First-principles data

At the v2-sregTM level, a neutral Pd vacancy in MgPd4Zn2Ga (space group P4/mmm) (32-atom cell) shows a density of states N(E) averaged over approximately E_F ± 0.4 eV of 0.329 states/eV per atom.
At the r2SCAN level, a neutral Se-on-Ge antisite in Y6Ge2As3Se (space group P-1) (36-atom cell) shows a density of states N(E) averaged over approximately E_F ± 0.4 eV of 0.239 states/eV per atom.
At the HSE06 level, substitutional Sc on the W site (Sc(W)) in orthorhombic WP₂ (1 in 12) shows a density of states N(E) averaged over approximately E_F ± 0.4 eV of 0.157 states/eV per atom.
According to r2SCAN, substitutional Br on the Te site (Br(Te)) (4-fold site) in Pd₃Te₄ (space group C2/m, monoclinic) (1 in 16) has a density of states N(E) averaged over approximately E_F ± 0.4 eV of 0.503 states/eV per atom.
According to PBEsol, substitutional B on the C site (B(C)) (site 2 of 3) in Zr₈C₅N₃ (space group R3̄m, rhombohedral) (1 in 10) has a density of states N(E) averaged over approximately E_F ± 0.4 eV of 0.238 states/eV per atom.
At the PBEsol level, TiTa2Sb (space group P42/mmc) shows a density of states N(E) averaged over approximately E_F ± 0.4 eV of 1.003 states/eV per atom.
According to r2SCAN+rVV10, W substituting for Ti in TiTa2Nb5C4 (space group P3m1) (1 in 4) has a density of states N(E) averaged over approximately E_F ± 0.4 eV of 0.410 states/eV per atom.
According to HISS, Cu substituting for Si (next to 2 Ge and 8 W) in W10GeSi5 (space group C2) (1 in 10) (remark: doubtful: the cell isn't fully relaxed) has a density of states N(E) averaged over approximately E_F ± 0.4 eV of 0.355 states/eV per atom.